DFT results

Calculations on Mg4Pt2GaGe (space group P-6m2) with HSE06 hybrid DFT yield a density of states within about 0.2 eV of the Fermi energy of 0.141 states/eV per atom.